First-principles data

According to r²SCAN, intermetallic Co₃Al [P4/mmm, No. 123] has a maximum atomic magnetic moment μ_max of 2.13 Bohr magnetons, a μ_0M_s of 1.24 T, an absolute DOS spin polarization at E_F of 34 % and an energy of the lowest non-ferromagnetic order relative to the ferromagnetic state of 111 meV per magnetic atom. According to r²SCAN, magnesium vanadium oxide (Mg₃VO₄) [P2/c, No. 13] has a calculated E_gap of 1.96 eV.